Task: estimate the DFT-LDA result for 2H delafossite copper gallium oxide.
Answer: lowest zone-center optical phonon frequency (negative if imaginary) 52.81 cm-1

Task: estimate the DFT (PBE) result for ZrSnO$_{4}$ in #65 ((010) plane strained biaxially by -3%).
Answer: lowest zone-center optical phonon frequency (negative if imaginary) 72.02 cm-1

Q: What does DFT (PBE) give for InGaAs$_{2}$ in #156 (constrained to the InGaP$_{2}$ lattice)?
A: The lowest zone-center optical phonon frequency (negative if imaginary) is 25.34 cm-1.

Q: What does DFT-LDA give for cuprite-type silver(I) oxide ((001) plane strained biaxially by +1.6%)?
A: The lowest zone-center optical phonon frequency (negative if imaginary) is 28.48 cm-1.

Q: What does DFT (PBEsol) give for ScPb$_{2}$TaO$_{6}$ in #25 ((001) plane strained biaxially by -0.5%)?
A: The lowest zone-center optical phonon frequency (negative if imaginary) is -69.76 cm-1, the average electronic part of the relative permittivity is 6.402 and the long-wavelength refractive index n$_{∞}$ averaged over polarisation directions is 2.530.
When unstrained ScPb2TaO6 (perovskite) is measured, the refractive index is 2.443 (single crystal, at 700 nm, prism critical angle).

Q: What does r²SCAN+rVV10 give for diphosphorus triselenide in #166?
A: The lowest zone-center optical phonon frequency (negative if imaginary) is -106.3 cm-1.

Q: What does rev-vdW-DF2 give for anatase titanium dioxide in #141 (-1.5% axial strain in the [001] direction)?
A: The lowest zone-center optical phonon frequency (negative if imaginary) is 120.5 cm-1.

Q: What does PET-OMAD-S (machine-learned potential) give for defect chalcopyrite zinc indium selenide ((001) plane strained biaxially by +2%)?
A: The lowest zone-center optical phonon frequency (negative if imaginary) is 67.05 cm-1.

Task: estimate the PET-MAD-S 1.6 (machine-learned potential) result for LiCaIn$_{2}$ in #216.
Answer: lowest zone-center optical phonon frequency (negative if imaginary) 101.1 cm-1

Task: estimate the DFT (PBE) result for Rb$_{2}$SnO$_{2}$ in #19.
Answer: lowest zone-center optical phonon frequency (negative if imaginary) 27.45 cm-1

Task: estimate the GFN1-xTB (tight binding) result for Cu7Zn in P2/m.
Answer: lowest zone-center optical phonon frequency (negative if imaginary) -27.32 cm-1

Q: What does DFT (PBEsol) give for Ca2TiSnO6 in P4/mmm?
A: The lowest zone-center optical phonon frequency (negative if imaginary) is -157.7 cm-1.

Q: What does PBE+D3(BJ) give for Cd$_{6}$S$_{5}$Se in #115?
A: The lowest zone-center optical phonon frequency (negative if imaginary) is 29.62 cm-1.

Q: What does MACE-MPA-0 (machine-learned potential) give for Al$_{3}$As$_{2}$P in #36?
A: The lowest zone-center optical phonon frequency (negative if imaginary) is 88.80 cm-1.

Task: estimate the r2SCAN meta-GGA result for Sr$_{2}$ZrTiO$_{6}$ in #87 (+1% axial strain in the [001] direction).
Answer: lowest zone-center optical phonon frequency (negative if imaginary) 38.40 cm-1, average electronic part of the relative permittivity 4.848, long-wavelength refractive index n$_{∞}$ averaged over polarisation directions 2.202 and signed birefringence (n$_{ε}$ − n$_{ω}$) 0.007

Task: estimate the MEAM (force field) result for rock-salt niobium monocarbide (+1.6% (001) biaxial strain, out-of-plane dimension fixed).
Answer: lowest zone-center optical phonon frequency (negative if imaginary) 512.4 cm-1

Task: estimate the DFT (PBEsol) result for tantalum arsenide in #109.
Answer: lowest zone-center optical phonon frequency (negative if imaginary) 118.0 cm-1

Task: estimate the DFT (PBEsol) result for LaH$_{2}$F in #191 (-2% axial strain in the [11$\bar{2}$0] direction).
Answer: lowest zone-center optical phonon frequency (negative if imaginary) 47.24 cm-1 and average electronic part of the relative permittivity 3.982

Q: What does MACE-MPA-0 (machine-learned potential) give for Al$_{6}$PAs$_{3}$Sb$_{2}$ in #156?
A: The lowest zone-center optical phonon frequency (negative if imaginary) is 43.79 cm-1.

Task: estimate the PET-MAD-S 1.6 (machine-learned potential) result for HfSnO$_{4}$ in #65 (-1.5% [010] uniaxial strain, lateral dimensions fixed).
Answer: lowest zone-center optical phonon frequency (negative if imaginary) 106.5 cm-1

Task: estimate the SevenNet-l3i5 (machine-learned potential) result for Hf3ZrTiN5 in Imm2.
Answer: lowest zone-center optical phonon frequency (negative if imaginary) 93.59 cm-1

Q: What does SevenNet-l3i5 (machine-learned potential) give for RhAuCu$_{2}$Zn$_{4}$ in #47?
A: The lowest zone-center optical phonon frequency (negative if imaginary) is 69.85 cm-1.

Q: What does DFT (PBEsol) give for CaSrSn2O6 in P4/mmm (at 12 GPa)?
A: The lowest zone-center optical phonon frequency (negative if imaginary) is -225.3 cm-1.

Task: estimate the SevenNet-l3i5 (machine-learned potential) result for gamma-titanium aluminide.
Answer: lowest zone-center optical phonon frequency (negative if imaginary) 260.5 cm-1